## an antiparallel bilayer of BN with its upper layer shifted 5/6 of the cell's long diagonal from Ab Ac stacking, sites lettered from the bottom, anions in capitals, Ab Ba is at 1/3
r2SCAN+rVV10 results
remark: not checked against measurements
energy relative to Ab Ba stacking: 14.41 meV per unit cell
interlayer spacing d (between the facing atomic planes): 3.434 Å